Simulation summary

[PBEsol ΔSCF on r2SCAN+rVV10 geometries] Mo(110)-(2×1) with 0.5 ML of O in threefold hollow sites, Si atom (bonded to 4 O) of intact adsorbed Si(OEt)4, 0.89 nm⁻² coverage (remark: not checked against measurements; at best metastable, as a reacted form is lower): core-level Si 2p3/2 binding-energy shift (relative to Si bonded to 4 O in gaseous Si(OEt)4, after adding the adsorbate-free surface's work function) = 0.56 eV
[rev-vdW-DF2] alpha-cristobalite SiO2(101) with mixed OSiMe3/OH termination (2.4 and 2.4 groups/nm², respectively), band of the C-H stretch of CH3 bonded to Si (one mode per cell) at the reacting site after the step O-H* + HfCl4 → O-HfCl3* + HCl, lateral cell size 1.6 nm² (remark: not checked against measurements; one of several forms of this termination; the product may have lower forms): infrared band strength per cell for out-of-plane polarisation = 0.8 km/mol
[r2SCAN+rVV10] antiparallel bilayer of CdI2-type ZnBr2 on ZrSe2 sliding from AbC AcB to AbC BaC stacking, stacking listed bottom to top, anions in uppercase, layers strained to a common in-plane lattice constant (remark: not checked against measurements; rough, as the fitted sliding curve is poor): sliding energy barrier per unit cell out of AbC AcB stacking = 17.33 meV per unit cell, sliding barrier normalized by interface area, out of AbC AcB stacking = 1.413 meV/Å², sliding energy barrier per unit cell out of AbC BaC stacking = 7.90 meV per unit cell
[PBEsol on r2SCAN+rVV10 geometries] a free-standing (101) film of 8 cation layers cut from polar orthorhombic (Pca21) HfO2, polar axis c, with 1 × (3 O replaced by 2 N) on each face per 36 Å² cell, faces named by its polarization as cut (remark: not checked against measurements; the film left that phase as it relaxed, and what it became depends on the search; the bare film is only metastable): reaction energy per 3 O replaced by 2 N in the bare film, consuming NH3 and releasing H2O (negative if favorable) = 3.467 eV
[G0W0@ωB97X-D3(BJ)//ωB97X-D3(BJ)] gaseous BMe(OMe), name: methoxo(methyl)boron (remark: not checked against measurements): negative of the energy of occupied level 13 relative to vacuum, counted from the highest, degenerate levels grouped = 32.1 eV
[rev-vdW-DF2] BH3 adsorbed on Ru(10-15) precovered with 1.8 acac per nm², 1.69 nm² cell, acac: acetylacetonate: shortest adsorbate-to-substrate B–Ru bond distance = 2.18 Å, shortest adsorbate-to-substrate H–Ru bond distance = 1.91 Å, maximum B-H bond length within the adsorbate = 1.30 Å
[RPBE//r2SCAN+rVV10] bulk CdF2 in Fm-3m, etch reaction CdF2(s) + 2 HI(g) → CdI2(g) + 2 HF(g) (remark: only r2SCAN+rVV10 has a lab check's verdict): energy change of the overall reaction per etched atom = -0.82 eV
[hybrid DFT (HSE06)] alpha-quartz GeO2 in P3_121, (v_O–Al_Ge) defect complex, most favourable atomic arrangement for each defect charge (remark: the pair may not be bound; not checked against measurements): acceptor level (0/1-) above E_v = 3.62 eV, ∂(ε(0/-1) − E_VBM)/∂P = -31 meV/GPa, ∂(E_CBM − ε(0/-1))/∂P = 87 meV/GPa
[ωB97M-V/SMD//B3LYP-D4] the second transition state in the aqueous cleavage of the Si-N bond of Si(NH2)(OH)2-NHSiH3 (a cluster model of silicon nitride) by OH⁻ with N(CH3)4⁺, 3 further explicit waters, etchant at 1 mol/L, its parts already together, associative path; at this point: 2 H transfers: Si(central)–N(leaving) Wiberg index = 0.74, IAO partial charge of the central Si = 1.78 e, q_IAO(leaving N) = -1.18 e
[DD-PBE0 on HSE06 geometries] monoclinic O2Zr in P2_1/c, Mn_Zr, charge -2, spin 5/2, about C1 symmetry, nucleus: O with 3 Zr at 2.10 to 2.19 Å and 1 Mn at 2.45 Å, 2.45 Å from the atom with the most spin: isotropic ¹⁷O hyperfine constant A_iso = -4.81 MHz, uniaxial hyperfine constant b of the oxygen-17 nucleus (A∥ = a + 2b) = -1.06 MHz, ¹⁷O quadrupole coupling constant = 1.40 MHz, site spin magnetisation (Voronoi-cell integration) = 0.030 electrons
[DFT (r2SCAN)] 4H-SiC in P63mc, Sc on Si's site next to interstitial O, 4H polytype, charge -1, Cs symmetry, local vibrational mode: the 3rd highest of 3, in a phonon gap (remark: its lab check passed, but had no case like this): harmonic vibrational frequency = 658 cm^-1, harmonic wavenumber after ¹⁶O → ¹⁸O isotopic substitution of the defect's oxygen = 653 cm^-1, wavenumber ν̃ in the harmonic approximation (C-13 rather than C-12 at a site 1.41 Å away from the defect's O) = 651 cm^-1
[DD-r2SCAN] cubic CaF2, vacancy-assisted diffusion of substitutional Mg on Ca sites, path: the lowest for long-range travel, charge -2 (remark: not checked against measurements): minimum eigenvalue of ΔP_ij = P_ij(saddle) − ⟨P_ij(ground state)⟩, averaged over orientations, P being the elastic dipole tensor (positive for expansion) = -2.5 eV, intermediate principal value of the saddle-point elastic dipole tensor relative to the orientation-averaged ground state (positive = expansive) = 8.5 eV, largest principal value of the saddle-point elastic dipole tensor relative to the orientationally averaged ground-state dipole tensor (positive for lattice expansion) = 14.9 eV
[RPBE//r2SCAN+rVV10] (100)-oriented Si0.5Ge0.5 with a 2×1 surface whose dimer atoms each carry one F, etch step (*Ge)(*Si)(*SiF)GeF + F2(g) → (*Si)(*SiF)GeF2 + *GeF (F2 breaking the Ge-Ge back bond), Ge site, starting neighbours F 1.75 Å, Si 2.40 Å, Si 2.47 Å, Ge 2.43 Å, the 2.43 Å bond breaks, 1.22 nm² surface cell (remark: not checked against measurements; one random arrangement of the alloy): reaction energy from separated reactants to product = -4.72 eV
[DFT (r2SCAN)] amorphous In-Ga-Zn oxide (In:Ga:Zn = 1:2:1), Ga atom (bonded to 4 O; to 5 O without the defect; 2.20 Å from the defect) at an O vacancy holding one H (charge +1; as H on metal; the missing O was bonded to 1 In and 2 Ga; nearest metals Ga at 1.8 Å, Ga at 2.2 Å, In at 3.3 Å, In at 3.4 Å and Ga at 3.5 Å) (remark: not checked against measurements; a learned potential made the glass; without the cell's charged background, about 0.2 eV higher per unit of positive charge; with the core hole its sign may differ): initial-state gallium 1s core-electron binding energy minus its mean value in the film without defects = 0.41 eV, initial-state ΔBE(Ga 1s) vs. the same atom without the defect = 0.48 eV
[HSE06 + one-dimensional multiphonon theory] wurtzite GaN in P63mc, Mn on Ga's site next to S on N's site, net spin 4 μB at charge +1 and 5 μB at charge 0, in a metastable form at charge +1 (remark: the carrier changes its orbital on the way; other routes probably dominate; such values missed their lab check badly, and real capture can be far faster): σ_n(T = 300 K) for direct multiphonon capture of an electron at a defect of charge +1 = 2.3e-19 cm², σ_n(T = 150 K) for direct multiphonon capture of an electron at a defect of charge +1 = 8.9e-20 cm², σ_n(T = 450 K) for direct multiphonon capture of an electron at a defect of charge +1 = 9.5e-19 cm², direct multiphonon rate coefficient for electron capture at T = 300 K into the defect with initial charge q = +1 = 6.1e-12 cm³/s, activation energy of the electron capture cross-section near 300 K, charge state +1 = 0.07 eV
[harmonic transition-state theory on optB88-vdW//rev-vdW-DF2] the reaction Ti(CH3)Cl2* → Ti(CH3)Cl* + Cl* on Si/Ti-terminated Ti5Si3(0001) (remark: the same calculation in rev-vdW-DF2 missed its lab check on barriers; the program warned about an electronic state): base-10 logarithm of the forward reaction rate constant in s⁻¹ at 200 °C = 8.5, base-10 logarithm of the forward reaction rate constant in s⁻¹ at 300 °C = 9.2, base-10 logarithm of the forward reaction rate constant in s⁻¹ at 400 °C = 9.7, log10(k_rev/s⁻¹) at 300 °C, per site at unit coverages = 5.2
[r2SCAN+rVV10] (0001)-oriented wurtzite Ga0.67Sc0.33N between shorted (111)-oriented copper electrodes, t = 8 cation layers, ordered zigzag chains of minority cations, fcc Cu strained to film, monodomain, abrupt interfaces, layers numbered along +P (remark: not checked against measurements): N(E_F) in cation plane 1 = 0.027 per eV per cation, N(E_F) in cation plane 2 = 0.0048 per eV per cation, N(E_F) in cation plane 3 = 0.00056 per eV per cation, N(E_F) in cation plane 4 = 0.00014 per eV per cation, N(E_F) in cation plane 5 = 0.00047 per eV per cation, N(E_F) in cation plane 6 = 0.0033 per eV per cation
[DD-r2SCAN] OZn, As_O, total magnetic moment 1 μB for q = +4 and 0 μB for q = +3 (remark: it has rearranged away from the named sites; one charge is never the lowest (negative U); the same atoms are lower as another defect; an unsure charge correction; such values missed their lab check): vertical emission energy for radiative capture of an electron by the defect in charge state +4 = 1.40 eV, Franck-Condon photoionization energy for hole release from charge +4 = 1.95 eV
[RPBE//rev-vdW-DF2] Si3H8* → SiH3SiHSiH3* + H* on CsCl-type RuSi(110), Ru/Si termination, 6.2 CO per nm² precoverage, simulation cell of 0.97 nm² in the surface plane (remark: an adsorbed state may be short-lived; the barrier may be too high, as the path starts above the reactants' lowest state): transition-state energy relative to the separately adsorbed products = 0.91 eV
[DFT (r2SCAN)] SiTi in Pnma, K_Si, element-rich limits at μ_i = μ_i(pure element) or where a vacancy formation energy reaches zero, other compounds neglected (remark: not checked against measurements): dissolution energy of K from bulk K (Ti-rich) = 5.24 eV, dissolution energy of K from bulk K (Si-rich) = 6.85 eV
[DFT (r2SCAN)] a-InGaZnO (In:Ga:Zn = 5:1:6), Zn atom (bonded to 4 O and 1 H; to 4 O without the defect; 1.77 Å from the defect) at two interstitial H from a split H2 (charge 0; as one H on metal and a hydroxyl; the metals nearest to either H are Zn at 1.7 Å, Zn at 1.8 Å, In at 2.7 Å, Zn at 2.7 Å and Zn at 2.7 Å) (remark: such values missed their lab check; a learned potential made the glass; the sign means little, as η is near 1): ⁶⁷Zn quadrupole coupling constant (C_Q) = -7.0 MHz, quadrupolar asymmetry parameter η_Q = 0.96
[HSE06 (relaxed in HSE06)] H_int in a-InGaSnZnO, In:Ga:Sn:Zn = 2:1:1:2 (remark: a learned potential made the glass; not checked against measurements; the RPA puts such levels lower in energy; some of its traps are shallow in r2SCAN, and may ionise in a larger cell): σ over samples of E(+1/-1), each charge state at its most stable site = 0.22 eV
[r2SCAN+rVV10 with HSE06 band edges] α-As2Te3 in C2/m, Mn_As, 4i site, CN = 6 (Te), d_avg = 2.88 Å, optimal growth limit for incorporation, with μ_Mn − μ_Mn(elemental) = -1.32 eV and μ_As − μ_As(elemental) = 0 eV (remark: not checked against measurements): ΔE_f(q = +1) with the Fermi energy at the VBM = -0.02 eV, ΔE_f(q = 0) with the Fermi energy at the VBM = 0.29 eV, ΔE_f(q = -1) with the Fermi energy at the VBM = 0.68 eV, ΔH_f (E_F = E_VBM + E_g/2) = 0.29 eV
[DFT (r2SCAN)] interstitial H in amorphous In-Zn oxide (In:Zn = 2:1), charge -1, with H bonded to Zn at 1.67 Å, In at 2.07 Å, and 2.67 Å from the nearest O (remark: a learned potential made the glass; this method's wavenumbers just missed their lab check): frequency of the highest harmonic H mode = 1369 cm^-1, Bader atomic charge of H = -0.43 e